{"compound": "AuScTe2", "space_group": "P-3m1", "method": "r2SCAN", "volume [Å³/atom]": 26.0}
{"compound": "ScTiGa2O6", "space_group": "R3", "method": "SevenNet-l3i5 (machine-learned potential)", "remark": "without LO-TO splitting", "top optical phonon [cm-1]": 574}
{"compound": "zinc silicon nitride", "space_group": "P3m1", "method": "LAK", "volume [Å³/atom]": 10.7}
{"compound": "CsBa2AsBr2", "space_group": "P-6m2", "system": "(0001) biaxial strain, ε = -0.75%", "method": "PBE", "remark": "without LO-TO splitting", "top optical phonon [cm-1]": 155}
{"compound": "BiSbTe3", "space_group": "Pmc21", "method": "PBE+D3(BJ)", "calculated smallest direct gap [eV]": 0.360}
{"compound": "VHfCN", "space_group": "P4/mmm", "system": "-2% biaxial strain in the (001) plane", "method": "MACE-MPA-0 (machine-learned potential)", "energy relative to the unstrained cell [meV/atom]": 16.97, "mean in-plane stress, positive in tension [GPa]": -13.29}
{"compound": "zinc blende copper(I) bromide", "method": "PBEsol", "energy of formation [eV/atom]": -0.34, "observed": "formation enthalpy = -0.549 eV/atom (298 K)"}
{"compound": "Ga3P2Sb", "space_group": "P3m1", "method": "MACE-MPA-0 (machine-learned potential)", "volume [Å³/atom]": 23.6}